DFT results

- tetragonal SnZnNa2Se4 (I-42m, No. 121), at 1 GPa: DD-RSH-CAM calculated smallest direct gap 2.966 eV
- Hg2Mg2SSe3 (P3m1): HSE06 calculated smallest direct gap 1.248 eV
- In2Al2PAs3 (Cmm2), +3% biaxial strain in the (001) plane, other dimensions held: HSE03 calculated smallest direct gap 1.183 eV
- monoclinic Cd3PbS4 (Pm, No. 6): TM (remark: doubtful: it relaxed to a cell whose proportions differ from the given one's by over 8%) calculated smallest direct gap 1.843 eV
- monoclinic AuI3 (P2_1/c, No. 14): rev-vdW-DF2 (remark: doubtful: the gap is so narrow that the bands may be crossed or inverted) calculated smallest direct gap 0.542 eV
- C9H7N5 (P-1), at 1.5 GPa: GW (G0W0 from r2SCAN) calculated smallest direct gap 6.053 eV
- orthorhombic Al2InP2Sb (Imm2, No. 44): mTASK calculated smallest direct gap 1.596 eV
- tetragonal Mg2Sn2PbTe5 (I4mm, No. 107), +1% uniaxial strain along [110]: M06-SX calculated smallest direct gap 1.011 eV
- orthorhombic IF5 (Cmc2_1, No. 36): HSE06+D3 calculated smallest direct gap 6.636 eV
- triclinic GaAlNa2SSe3 (P1, No. 1): AM05 calculated smallest direct gap 2.576 eV
- monoclinic BiAs7S12 (Pm, No. 6), -1.6% biaxial strain in the (010) plane: r2SCAN+rVV10 calculated smallest direct gap 1.136 eV
- triclinic C18H10F3NO6S4 (P-1, No. 2), at 3 GPa: PBE0 calculated smallest direct gap 2.387 eV
- tetragonal In2Ir2Fe2TiZr (P-4m2, No. 115): r2SCAN (remark: doubtful: the gap is so narrow that the bands may be crossed or inverted) calculated smallest direct gap 0.036 eV
- Ca2SnSiP4 (I-4): HSE06 calculated smallest direct gap 2.573 eV, directionally averaged hole effective mass (harmonic mean) 0.440 m₀
- trigonal SiP2O6F2 (P-3, No. 147), +1.5% biaxial strain in the (0001) plane: HSE06+D3 calculated smallest direct gap 8.652 eV, elastic strain energy 1.843 meV per atom, mean in-plane stress σ_∥ (positive = tensile) 1.977 GPa
- rhombohedral Mg7S5Se2 (R-3m, No. 166), -2.4% biaxial strain in the (0001) plane: HSEsol calculated smallest direct gap 3.779 eV